Simulation summary

* I-doped ZnO (P63mc, 2.78% of O sites substituted, 1.2×10²¹ cm⁻³), neutral dopants arranged periodically, fixed undoped r2SCAN cell, without spin-orbit interaction: LAK on r²SCAN geometries (remark: the same calculation in HSE06 missed its lab check) rigid-band blue shift of the absorption edge of the undoped host at the same electron density 1.319 eV, optical effective mass m*<sub>opt</sub> from rigidly filling the undoped host's conduction band with as many electrons 0.469 m_0, unscreened plasma energy E<sub>p</sub> for an equal density of conduction electrons in the frozen band structure of the undoped crystal 1.86 eV
* GaAs (F-43m, No. 216), under [111] uniaxial compressive stress: r2SCAN lowest phonon frequency at 12% compressive strain (small-supercell wavevectors, translational modes excluded, negative if imaginary) 1.66 THz, lowest phonon frequency at 18% compressive strain (small-supercell wavevectors, translational modes excluded, negative if imaginary) 1.65 THz
* clean Rh(111), surface Rh atom (bonded to 9 Rh, and to 2 C of the adsorbate; 0.2 Å above the adsorbate-free surface's top heavy atom; one of 2 alike) beside intact adsorbed pyrrole, adsorbed at a surface density of 1.01 × 10¹⁴ per cm²: r²SCAN ΔSCF on r²SCAN+rVV10 geometries (remark: its lab check passed, but had no case like this) BE(Rh 3d5/2) relative to the Fermi edge with single-line experimental calibration 307.27 eV, binding energy offset of the rhodium 3d5/2 photoemission peak from the substrate's own peak 0.05 eV, initial-state contribution to the substrate-referenced rhodium 3d5/2 binding-energy shift -0.24 eV, final-state (screening) contribution to the Rh 3d5/2 binding energy shift from the substrate line 0.29 eV
* non-crystalline Al<sub>2</sub>O<sub>3</sub> with 7.2 surface OH groups per square nanometer, reaction O-H* + AlMe2(OiPr) → O-AlMe(OiPr)* + CH4 (AlMe2(OiPr) = isopropoxodimethylaluminium) at a full inhibitor layer of bis(dimethylamino)dimethylsilane (bound by SiMe2(NMe2)2 + H* → SiC4H12N* + C2H7N; 1.8 per nm²), less one molecule per cell,, surface cell area 1.11 nm², p = 10 Pa: transition-state theory on r²SCAN+rVV10 (remark: not checked against measurements; one patch of a glass that a learned potential made; the slab has a lower form; with estimated vibrations) log10(net TOF / s⁻¹) at 150 °C, without competing reactions 4.4, log10(net TOF / s⁻¹) at 250 °C, without competing reactions 4.3, log10(net TOF / s⁻¹) at 350 °C, without competing reactions 4.3